Computed values

Ti replacing Si at the (112)[1-10] STGB in C11b MoSi2, substitutional at a Si site 2.8 Å from the GB plane, one solute per 0.82 nm² | r2SCAN meta-GGA (remark: not checked against measurements) | E_seg vs. substitutional solute in bulk MoSi2 (E_seg < 0: segregation favored) -0.52 eV
B substituting for Si at the coincidence interface of tetragonal MoSi2(110) with Ti-terminated TiN(111), substituting for Si 0.6 Å from the interface plane, one solute atom per 0.71 nm², matched at 4:9 surface cells, rotated by 0.1°, TiN strained by 0.9% and 0.6% | r2SCAN meta-GGA (remark: not checked against measurements; an idealized interface, with no sites tried inside the TiN) | E_seg vs. substitutional solute in bulk MoSi2 (E_seg < 0: segregation favored) -0.47 eV